Calculations on CsZnF3 (space group Pm-3m) (compare: structure) with DFT (LDA) yield a V0 (LDA) of 14.06 Å³ per atom and an E_f (LDA) of -2.715 eV atom⁻¹.
With DFT-r2SCAN, we obtain for LiMgN (space group P4_2/mmc) a net magnetic moment μ of 0.00 μB per atom.